SiHF₃(ads) → SiHF₂(ads) + F(ads) on the Mo(110) surface | harmonic transition-state theory on r²SCAN+rVV10//rev-vdW-DF2 (remark: the same calculation in rev-vdW-DF2 missed its lab check on barriers; the path may rise further; it probably has a faster way to split; only an estimate, as no saddle converged) | decadic logarithm of the forward rate coefficient in s⁻¹ at 200 °C 10.6 | decadic logarithm of the forward rate coefficient in s⁻¹ at 300 °C 10.9 | decadic logarithm of the forward rate coefficient in s⁻¹ at 400 °C 11.1 | log10 of the reverse rate constant in s⁻¹ at 300 °C, per site at unit coverages -0.8 | log10 of the reaction probability per gas-surface collision at 300 °C -1.6
dried a-SiO₂ with strained, exposed Si atoms and 1.4 free OH groups per nm², surface O atom (bonded to 2 Si, and to Hf of the adsorbate; 1.0 Å below the adsorbate-free surface's top heavy atom; one of 2 alike) beside intact adsorbed HfF4, surface coverage 0.69 nm⁻² | r²SCAN+rVV10 (remark: one small patch, and a learned potential made the glass; the surface is metastable, as it has a lower form; partly dissociated, with a bond stretched by over 18%; at best metastable, as a reacted form is lower) | length of the shortest oxygen–silicon bond 1.63 Å | O-Si bond length (max) 1.86 Å | O–Hf(ads) bond length 2.21 Å
amorphous Al₂O₃ with 7.2 OH/nm², reaction O-H* + MoO2Br2 → O-MoO2Br* + HBr at a full inhibitor layer of acetic acid (bound by AcOH + OH* → C2H3O2* + H2O; 5.4 per nm²), simulation cell cross-section 1.11 nm² | r²SCAN+rVV10 (remark: not checked against measurements; one patch of a glass that a learned potential made; the reference layer relaxed to a lower form; the slab has a lower form) | transition-state energy referenced to the reactants at infinite separation 0.83 eV | activation energy Ea referenced to the adsorbed state 1.77 eV | ΔETS, inhibited minus uninhibited surface, each at its best site 1.86 eV | energy of the separated products relative to the separated reactants 0.98 eV
Si(100)-(2×1), with one H on each dimer atom, reaction Si-H* + SiH3Me → Si-SiH2Me* + H2 (SiH3Me = methylsilane), 1.18 nm² cell | r²SCAN+rVV10 (remark: this method missed its lab check on barriers) | activation energy Ea referenced to the adsorbed state 2.36 eV | transition-state energy referenced to the reactants at infinite separation 2.12 eV
an isolated pair of neutral Ti and Fe atoms, lowest electronic state found, positive if the Fe end is positive | scalar-relativistic r²SCAN | net electric dipole at a pair distance of 1.1 Å -2.30 D | net electric dipole at a pair distance of 1.2 Å -2.10 D | net electric dipole at a pair distance of 1.3 Å -1.75 D | net electric dipole at a pair distance of 1.4 Å -1.65 D | net electric dipole at a pair distance of 1.5 Å -1.65 D
F interstitial defect in amorphous InGaZnO₄, cooling rate = 270 K/ps, site where it relaxes to a fluoride ion in charge state -1, d(F–Zn) = 1.99, 2.36 Å, d(F–In) = 2.09 Å, EF = E_CBM, μ_F = ½E(F₂) | HSE (remark: a learned potential made the glass; not checked against measurements; one site in one model) | defect formation energy, q = -1 -3.14 eV
a free-standing (201) film of 3 cation layers cut from antipolar orthorhombic (Pbca) HfO2, indexed on a 10.0 × 5.2 × 5.0 Å cell, bare | HSE06 on r²SCAN+rVV10 geometries (remark: not checked against measurements; the film left that phase as it relaxed, and what it became depends on the search; the k-mesh can miss a band edge) | ionization energy averaged over both surfaces 7.62 eV | χ (mean of both faces) 2.06 eV | computed electronic band gap (counting any surface states) 5.56 eV
RuO(C₆H₆)* → RuO* + C₆H₆* on Ru(0001) | rev-vdW-DF2 (remark: this method missed its lab check) | activation energy from the adsorbed reactant 0.27 eV